| crystal | space group | functional | states at the Fermi level [per eV per atom] |
|---|---|---|---|
| WNiPd | Cmcm | r2SCAN | 0.60 |